DFT-PBEsol run on Al(111) with 1/4 ML of substitutional Ti in the topmost layer (remark: the added element's arrangement is assumed) finished: work function Φ = 4.15 eV
LDA on rescaled PBEsol geometries run on (301) cubic cobalt metal surface [Fm3̄m, no. 225], stepped surface with (100) terraces, unreconstructed (remark: not checked against measurements) finished: work function Φ = 4.78 eV [experiment: Co (fcc, Fm-3m): work function 5 eV]